Calculated properties

amorphous In-Ga-Zn oxide (In:Ga:Zn = 10:1:1), H atom (neighbours In at 1.90 Å (which has 5 O), In at 2.00 Å (3 O); nearest O at 2.58 and 2.67 Å) at an O vacancy with one H 2.1 Å away (charge -1; as H on metal; the missing O was bonded to 3 In and 1 Zn; the metals nearest to the vacant site are In at 1.6 Å, In at 1.8 Å, Zn at 2.4 Å, In at 2.8 Å and In at 3.5 Å) by HSE06 on r2SCAN geometries (remark: such values missed their lab check, which had only other elements; a learned potential made the glass; it may ionize in a larger cell; metals trap two of the electrons, and in HSE06 such forms are almost never as stable as charge +1) => ²H quadrupolar coupling constant (C_Q) 0.057 MHz, EFG asymmetry parameter η 0.15
non-crystalline In–Ga–Zn oxide with [In]:[Ga]:[Zn] = 1:2:1, H atom (of a hydroxyl; nearest O at 0.973 and 2.03 Å; its O has Ga at 1.87 Å (which has 4 O), Zn at 2.28 Å (3 O), In at 2.41 Å (6 O)) at interstitial H (charge -1; as a hydroxyl; nearest metals Zn at 2.2 Å, Ga at 2.2 Å, In at 2.7 Å, Zn at 2.8 Å and Ga at 3.1 Å) by HSE06 on r2SCAN geometries (remark: such values missed their lab check, which had only other elements; a learned potential made the glass; metals trap two of the electrons, and in HSE06 such forms are almost never as stable as charge +1) => ²H quadrupolar coupling constant (C_Q) 0.277 MHz, EFG asymmetry parameter η 0.04
non-crystalline In–Ga–Zn oxide with [In]:[Ga]:[Zn] = 1:3:6, H atom (neighbours Ga at 1.57 Å (which has 3 O), Zn at 1.75 Å (4 O); nearest O at 2.31 and 2.47 Å) at an O vacancy with one H 4.2 Å away (charge -1; as H on metal; the missing O was bonded to 1 Ga and 3 Zn; the metals nearest to the vacant site are Zn at 1.4 Å, Zn at 1.4 Å, Zn at 1.6 Å, Zn at 3.4 Å and Zn at 3.4 Å) by HSE06 on r2SCAN geometries (remark: such values missed their lab check, which had only other elements; a learned potential made the glass; metals trap two of the electrons, and in HSE06 such forms are almost never as stable as charge +1) => ²H quadrupolar coupling constant (C_Q) 0.098 MHz, EFG asymmetry parameter η 0.16
amorphous Ga-Zn oxide (Ga:Zn = 2:1), H atom (of a hydroxyl; nearest O at 0.980 and 1.80 Å; its O has Ga at 1.87 Å (which has 5 O), Ga at 1.98 Å (5 O)) at interstitial H (charge +1; as a hydroxyl; nearest metals Ga at 2.4 Å, Zn at 2.5 Å, Ga at 2.6 Å, Ga at 3.0 Å and Ga at 3.1 Å) by LAK on r2SCAN geometries (remark: such values missed their lab check, which had only other elements; a learned potential made the glass) => ²H quadrupolar coupling constant (C_Q) 0.242 MHz, EFG asymmetry parameter η 0.10
non-crystalline In–Ga–Zn oxide with [In]:[Ga]:[Zn] = 5:1:6, H atom (neighbours Zn at 1.71 Å (which has 4 O), In at 1.87 Å (5 O), Zn at 2.17 Å (3 O); nearest O at 2.62 and 2.63 Å) at interstitial H (charge -1; as H on metal; nearest metals Zn at 1.7 Å, In at 1.9 Å, Zn at 2.2 Å, Zn at 3.3 Å and Zn at 3.3 Å) by HSE06 on r2SCAN geometries (remark: such values missed their lab check, which had only other elements; a learned potential made the glass; usually not the lowest form at this charge) => ²H quadrupolar coupling constant (C_Q) 0.069 MHz, EFG asymmetry parameter η 0.14
amorphous In-Zn oxide (In:Zn = 5:1), H atom (of a hydroxyl; nearest O at 0.983 and 1.95 Å; its O has In at 2.15 Å (which has 5 O), In at 2.23 Å (5 O), In at 2.44 Å (6 O)) at interstitial H (charge +1; as a hydroxyl; nearest metals In at 2.6 Å, In at 2.8 Å, In at 2.9 Å, In at 2.9 Å and In at 3.1 Å) by HSE06 on r2SCAN geometries (remark: such values missed their lab check, which had only other elements; a learned potential made the glass) => ²H quadrupolar coupling constant (C_Q) 0.245 MHz, EFG asymmetry parameter η 0.03
amorphous In-Zn oxide (In:Zn = 1:2), H atom (of a hydroxyl; nearest O at 0.972 and 2.23 Å; its O has Zn at 1.97 Å (which has 4 O), Zn at 2.13 Å (5 O), In at 2.41 Å (6 O)) at interstitial H (charge -1; as a hydroxyl; nearest metals Zn at 2.5 Å, Zn at 2.5 Å, In at 2.7 Å, In at 2.9 Å and Zn at 3.0 Å) by HSE06 on r2SCAN geometries (remark: such values missed their lab check, which had only other elements; a learned potential made the glass; it may ionize in a larger cell; metals trap two of the electrons, and in HSE06 such forms are almost never as stable as charge +1; includes a lasting rearrangement of the glass) => ²H quadrupolar coupling constant (C_Q) 0.282 MHz, EFG asymmetry parameter η 0.03
amorphous Ga-Zn-O with Ga:Zn = 5:1, H atom (of a hydroxyl; nearest O at 0.970 and 2.37 Å; its O has Ga at 1.91 Å (which has 4 O), Ga at 1.94 Å (5 O)) at interstitial H (charge +1; as a hydroxyl; nearest metals Ga at 2.4 Å, Ga at 2.5 Å, Ga at 2.9 Å, Ga at 3.0 Å and Ga at 3.0 Å) by LAK on r2SCAN geometries (remark: such values missed their lab check, which had only other elements; a learned potential made the glass) => ²H quadrupolar coupling constant (C_Q) 0.281 MHz, EFG asymmetry parameter η 0.09